Simulation summary

* CuMoO4 (P-1, no. 2): r2SCAN hole effective mass at 16° from the b axis 8.7 m₀, hole band mass in a direction inclined at 11° to [001] 14 m₀
* Pd3PtB2 (Pm, no. 6): r2SCAN density of states at the Fermi level 0.27 per eV per atom
* Ba2In5As5 (Pnma, no. 62): r²SCAN+rVV10 Ba 5p PDOS per atom integrated over occupied states 6.0, VBM-referenced center of mass of the occupied Ba 5p partial DOS -14.08 eV, In 5s PDOS per atom integrated over occupied states 1.1, VBM-referenced center of mass of the occupied In 5s partial DOS -5.93 eV, In 5p PDOS per atom integrated over occupied states 1.8, As 4s PDOS per atom integrated over occupied states 1.6
* CeCd2I8 (C2/m, no. 12): r²SCAN+rVV10 VBM-referenced center of mass of the occupied I 5p partial DOS -1.66 eV
* MgScGaS4 (Imma, no. 74): HSE06 computed minimum vertical gap between the valence and conduction bands 1.40 eV, computed E_g (with SOC) 1.38 eV
* ZnNiHfO4 (Imma, no. 74): r²SCAN+U ⟨μ_spin(Ni)⟩ including induced moments 2 Bohr magnetons
* NaAg2AlF6 (R-3, no. 148): r2SCAN Ag 4d PDOS per atom integrated over occupied states 10, VBM-referenced center of mass of the occupied Ag 4d partial DOS -0.37 eV, Al 3p PDOS per atom integrated over occupied states 0.5, VBM-referenced center of mass of the occupied Al 3p partial DOS -4.80 eV, F 2p PDOS per atom integrated over occupied states 5.7, VBM-referenced center of mass of the occupied F 2p partial DOS -3.57 eV
* C9H7N3OS (P-1, no. 2): r²SCAN+rVV10 N 2p PDOS per atom integrated over occupied states 3.8, VBM-referenced center of mass of the occupied N 2p partial DOS -4.57 eV, S 3p PDOS per atom integrated over occupied states 3.8, VBM-referenced center of mass of the occupied S 3p partial DOS -3.18 eV
* NaPrFeH6 (P3m1, no. 156): r2SCAN splitting of the top two valence bands 0.37 eV
* RbHoMgCl6 (P-31c, no. 163): r²SCAN+rVV10 (remark: 4f levels left out) E_above_hull 26 meV atom⁻¹, calculated density 2.97 g/cm3
* Pr5Si3 (I4/mcm): r2SCAN Pr 5d PDOS per atom integrated over occupied states 2.2, occupied Pr 5d band center relative to the Fermi level -1.57 eV, Si 3p PDOS per atom integrated over occupied states 3.0, occupied Si 3p band center relative to the Fermi level -2.09 eV
* NaF2 (Immm, no. 71): HSE06 computed E_gap 4.0 eV
* CaIrSiO6 (P-31c, no. 163): r2SCAN electric field gradient V_zz at O 6.96 ×10²¹ V/m², electric field gradient asymmetry η at the oxygen nucleus 0.33, magnitude of e²qQ/h at the O site 4.31 MHz, highest nuclear quadrupole resonance frequency of oxygen 1.27 MHz
* Ti8WSb2 (Immm): r2SCAN total magnetic moment per atom 0.0 μB/atom
* Zn3SbI3 (Pm, no. 6): r²SCAN + SOC r2SCAN+SOC band gap 1.44 eV
* TiWB2 (Amm2, no. 38): r2SCAN modulus of rigidity 240 GPa, Young's modulus (Y) 565 GPa, Poisson's ratio ν 0.18, calculated density 10.3 g/cm3, modulus of hydrostatic compression 294 GPa, universal anisotropy index (5G_V/G_R + K_V/K_R − 6) 0.07
* C2H6NaO3PSe (P2_1/c, no. 14): r²SCAN+rVV10 modulus of rigidity 6.7 GPa, Young's modulus (Y) 16.3 GPa, Poisson's ratio ν 0.22, calculated density 2.24 g/cm3, modulus of hydrostatic compression 8.0 GPa, universal anisotropy index (5G_V/G_R + K_V/K_R − 6) 2.7
* Sc6PtAl3 (P2_1/m, no. 11): r2SCAN total magnetic moment per atom 0.1 μB/atom
* KPuSe4 (P4/nbm): r²SCAN+rVV10 mean net atomic charge of K from Bader analysis 0.81 e, mean net atomic charge of Pu from Bader analysis 1.71 e, mean net atomic charge of Se from Bader analysis -0.63 e
* Cs3Tl2I3Br2 (I4/mmm): r²SCAN+rVV10 formation enthalpy -1.3 eV atom⁻¹
* La2FeSnO6 (R-3): r²SCAN+U shifted to the HSE06 gap static refractive index n(0) 2.11, electronic dielectric constant 4.44, index of refraction at 589 nm 2.16, birefringence in the long-wavelength limit 0.048, birefringence Δn at 589 nm 0.044, Abbe no. 28
* Gd4RuCd (F-43m): r2SCAN ⟨V_Bader⟩(Gd) 24.0 Å3, ⟨V_Bader⟩(Ru) 32.0 Å3, ⟨V_Bader⟩(Cd) 32.4 Å3
* GdIrGe (Pnma, no. 62): r2SCAN total DOS at the Fermi energy calculated with SOC 0.39 per eV per atom
* Tl2AcPu3O12 (C2/m, no. 12): r²SCAN+U electric field gradient V_zz at Tl -8.33 ×10²¹ V/m², electric field gradient asymmetry η at the thallium nucleus 0.57, electric field gradient V_zz at Ac -29.5 ×10²¹ V/m², electric field gradient asymmetry η at the actinium nucleus 0.34